| Compound | Space group | Case | Theory | Remark | Magnetization M [μB/atom] |
|---|---|---|---|---|---|
| FeSbSe(0 0 1) slab | P21/c, monoclinic | t_film = 11.3 Å | r2SCAN meta-GGA | doubtful | 0.30 |
| Fe2CoPdNi2 | - | (100)-oriented slab, with a thickness of about 11 Å, orientation given in the ordered crystal's own axes | DFT (PBEsol) | - | 1.49 |
| CrIr3 | Pm-3m | - | BLYP | - | 0.31 |
| K2RuBr6(1 1 0) slab | C2/m, monoclinic | t_film = 11.7 Å | v2-sregTM | - | 0.22 |
| CoCu3 | P-6m2 | - | HSE06 hybrid DFT | - | 0.48 |
| Co3B | Pnma | (100) surface, 12.7 Å film | DFT (PBEsol) | - | 0.87 |
| CoSn | - | (10-10)-oriented slab, ~10 Å thick, outermost Sn replaced by Si | r2SCAN meta-GGA | doubtful: the cell isn't fully relaxed | 0.49 |
| MnPd4(1 1 0) slab | I4/m, tetragonal | t_film = 4.3 Å | N12 | not the ground state | 0.99 |
| TiVCoAl | F-43m, cubic | - | DFT-LDA | - | 0.75 |
| ZrTiMoO6 | P1 | - | DFT (PBEsol) | - | 0.22 |
| RhNi4(1 1 0) slab | I4/mmm, tetragonal | t_film = 5.4 Å | HSE06 hybrid DFT | doubtful: the run may have ended in a false, metastable or unconverged electronic or spin state | 1.01 |
| L12 CrNi3 | - | - | WC | - | 0.55 |
| MnCo4Ga5(1 1 0) slab | P4/mmm, tetragonal | t_film = 5.9 Å | DFT-LDA | doubtful | 0.33 |
| Rh4Ni3Sn | I4/mmm | - | r2SCAN meta-GGA | doubtful | 0.61 |
| SrCuNiF6 | C2 | (100) surface, 5.4 Å film | r2SCAN+rVV10 | - | 0.33 |
| FeIrMnGa | F-43m | - | r2SCAN meta-GGA | - | 1.75 |
| MnV2S6 | C2/m, monoclinic | - | r2SCAN+D3(BJ) | - | 0.49 |
| Cr2PdTe6 | P-31m, trigonal | free-standing 2D crystal, 1-layer | r2SCAN meta-GGA | - | 0.58 |
| TaFe2Pt(1 0 0) slab | I-4m2, tetragonal | t_film = 7.4 Å | HSE06 hybrid DFT | - | 1.28 |
| FePtCu | Imm2, orthorhombic | - | HSE06 hybrid DFT | - | 1.24 |
| RuCoNi | C2/m | (100) surface, 10.5 Å film | HISS | - | 1.58 |
| K2IrO4(0 0 1) slab | C2/m, monoclinic | t_film = 5.8 Å | HSE06 hybrid DFT | - | 0.14 |
| Fe7Si | I4/mmm, tetragonal | - | HSE06 hybrid DFT | - | 2.31 |
| PuS | Fm-3m, cubic | - | rVV10 | - | 2.86 |
| PdNiCu2 | R-3m | - | AM05 | - | 0.01 |
| CrFe2Rh | I4/mmm, tetragonal | - | DFT (PBEsol) | doubtful | 0.60 |
| TiMnFePt | F-43m | (110) surface, 8.5 Å film | optPBE-vdW | doubtful | 1.11 |
| Hf2VZn | P4/mmm | (110) surface, 16.2 Å film | r2SCAN meta-GGA | - | 0.62 |
| NaCuF3(0 0 1) slab | Pnma, orthorhombic | t_film = 5.4 Å | HSE12s | - | 0.20 |
| HfZrMoO6 | Cm, monoclinic | - | r2SCAN+rVV10 | - | 0.22 |
| RuCo2Al | - | (110)-oriented slab, roughly 8 angstroms thick | r2SCAN meta-GGA | - | 1.10 |
| GdSeO3Cl(0 1 0) slab | Pnma, orthorhombic | t_film = 3.5 Å | DFT (PBEsol) | - | 1.17 |